Computed values

Calculations on the decomposition of surface-bound CH3CH(CH3)OH to surface-bound CH3C(CH3)OH and H on Mo(110) with 10.7 coadsorbed O atoms per nm² (slab cell with a surface area of 1.12 nm²) with harmonic transition-state theory on RPBE//rev-vdW-DF2 (remark: the layer has a lower arrangement that the search missed; may be too fast, as any rise to the separated fragments isn't counted) yield a log10 kf(200 °C) in s⁻¹ of -4.8, a log10 kf(300 °C) in s⁻¹ of -1.8 and a log10 kf(400 °C) in s⁻¹ of 0.3.
Calculations on the reaction Ti(NH3)Cp2* → Ti(NH2)Cp2* + H* on N/Ti-terminated TiN(100) with harmonic transition-state theory on r2SCAN+rVV10//rev-vdW-DF2 (remark: the same calculation in rev-vdW-DF2 missed its lab check on barriers; the barrier may be far too high, as the path may not begin at the reactant's lowest pose) yield a log10 kf(200 °C) in s⁻¹ of 5.3, a log10 kf(300 °C) in s⁻¹ of 6.6, a log10 kf(400 °C) in s⁻¹ of 7.5 and a log10 kb (s⁻¹ per site, unit coverages) at 300 °C of -2.4.